Hf3 Se7 Ta1 Te1 [P3m1, trigonal], Sb on the Ta site, 1 in 4; DFT-r2SCAN (remark: doubtful: it includes the strain energy of another functional's geometry); substitution energy 1.27 eV
O4 Pb2 S2 Ti1 Zr1 [I4mm, tetragonal], Br on the S site (next to 1 Zr), 1 in 6; PET-OMat-S (machine-learned potential); substitution energy 0.43 eV
Ge1 Si3 Ti4 [Fmmm, orthorhombic], Ni on the Ge site, 1 in 4; DFT-r2SCAN; substitution energy -0.50 eV
yttrium scandium fluoride YScF$_6$ [Fm$\bar{3}$m, cubic], Zr on the Y site, 1 in 4; DFT-PBEsol; substitution energy 3.23 eV
Hf$_2$CSn MAX phase [P6$_3$/mmc, hexagonal], In on the Sn site, 1 in 8; DFT-r2SCAN; substitution energy -0.07 eV
rock-salt TiC [Fm-3m], W substituting for Ti, 1 in 16; DFT (LDA) (remark: doubtful: it includes the strain energy of another functional's geometry); substitution energy 0.87 eV
rock-salt lanthanum monophosphide [Fm$\bar{3}$m, cubic], Sr on the La site, 1 in 16; PET-MAD-S 1.6 (machine-learned potential); substitution energy 1.24 eV
CuPt-ordered InGaAs$_2$, Ge on the In site, 1 in 7; optB88-vdW (remark: doubtful: it includes the strain energy of another functional's geometry); substitution energy 0.68 eV
MoSi2-type Hf$_2$Cu, Zr on the Hf site, 1 in 18; DFT-r2SCAN (remark: doubtful: it includes the strain energy of another functional's geometry); substitution energy 0.03 eV
lithium zinc antimonide [Cmc2$_1$, orthorhombic], In on the Zn site, 1 in 8; PBE+D3(BJ) (remark: doubtful: it includes the strain energy of another functional's geometry); substitution energy 1.00 eV
Al1 Ga5 N3 P3 [P3m1, trigonal], C on the N site (next to 4 Ga), 1 in 12; WC (remark: doubtful: it includes the strain energy of another functional's geometry); substitution energy 1.30 eV
tantalum niobium carbide TaNbC$_2$ [R$\bar{3}$m, rhombohedral], vanadium on the Ta site, 1 in 7; DFT-PBEsol; substitution energy 0.57 eV
Sn2GeSi [P3m1], In substituting for Sn (next to 4 Ge), 1 in 16; SevenNet-l3i5 (machine-learned potential); substitution energy 0.33 eV
Al2 In2 N3 P1 [Pmm2, orthorhombic], Mg on the Al site (next to 2 N), 1 in 8; DFT-r2SCAN (remark: doubtful: it includes the strain energy of another functional's geometry); substitution energy 0.43 eV
niobium nickel silicide NbNiSi [F$\bar{4}$3m, cubic], Zr on the Nb site, 1 in 8; PET-MAD-S 1.6 (machine-learned potential); substitution energy -1.47 eV
gallium scandium aluminum nitride Ga$_4$ScAlN$_6$ [Cm, monoclinic], S on the N site (site 2 of 6), 1 in 18; r2SCAN+D3(BJ); substitution energy 3.17 eV
Ge1 Si2 [P$\bar{3}$m1, trigonal], Ga on the Ge site, under +1% of biaxial strain in the (0001) plane ({111} on the underlying cubic axes), 1 in 8; DFT-PBE (remark: doubtful: the cell isn't fully relaxed); substitution energy 0.43 eV
TaNb3C3 [R3m], V substituting for Ta, 1 in 4; DFT-PBE; substitution energy 0.39 eV
cadmium zinc oxide CdZn$_2$O$_3$ [P3m1, trigonal], Ga on the Cd site, 1 in 4; PET-OMAD-S (machine-learned potential); substitution energy -2.03 eV
indium gallium phosphide InGaP$_2$ [Cm, monoclinic], As on the P site (site 2 of 6), 1 in 18; AM05 (remark: doubtful: it includes the strain energy of another functional's geometry); substitution energy 0.14 eV
Ag1 Ba2 Cu2 Na1 O4 [P$\bar{1}$, triclinic], Pb on the Cu site (6-fold site), 1 in 6; DFT-PBE; substitution energy 1.13 eV
titanium niobium tantalum carbide TiNb$_2$TaC$_4$ [P2/m, monoclinic], W on the Ta site, 1 in 4; DFT-r2SCAN; substitution energy 1.72 eV
Ti2NbN3 [I4/mmm], Mo substituting for Nb, 1 in 5; DFT-PBE (remark: doubtful: it includes the strain energy of another functional's geometry); substitution energy 1.62 eV
GeSiCSn [R3m], Bi substituting for Sn, 1 in 7; DFT-PBEsol; substitution energy 1.47 eV
Ge3Si3N8 [P-6], O substituting for N (next to 2 Ge and 1 Si), 1 in 16; DFT-PBE (remark: doubtful: it includes the strain energy of another functional's geometry); substitution energy -0.28 eV
intermetallic IrCuAl$_4$ [I422, tetragonal], Cd on the Al site, 1 in 16; PET-OMat-S (machine-learned potential); substitution energy 0.75 eV
diamond cubic Si [Fd-3m], B substituting for Si, 1 in 54; DFT-r2SCAN; substitution energy 0.94 eV
intermetallic LaYPd$_5$Zn$_5$ [P3m1, trigonal], In on the Zn site (site 3 of 3), 1 in 15; DFT-PBEsol; substitution energy 0.26 eV
As1 In6 P5 [C222, orthorhombic], Mg on the In site (next to 1 As and 3 P), 1 in 12; DFT (LDA) (remark: doubtful: it includes the strain energy of another functional's geometry); substitution energy 0.10 eV
tungsten molybdenum silicide W$_3$MoSi$_8$ [P2/m, monoclinic], As on the Si site (site 4 of 4), 1 in 16; r2SCAN+rVV10 (remark: doubtful: it includes the strain energy of another functional's geometry); substitution energy 1.35 eV
potassium mercury arsenide KHgAs [P6$_3$/mmc, hexagonal], Al on the Hg site, 1 in 8; DFT (LDA) (remark: doubtful: it includes the strain energy of another functional's geometry); substitution energy 0.27 eV
IrInBi [F-43m], Si substituting for Bi, 1 in 8; vdW-DF-C09 (remark: doubtful: it includes the strain energy of another functional's geometry); substitution energy -0.47 eV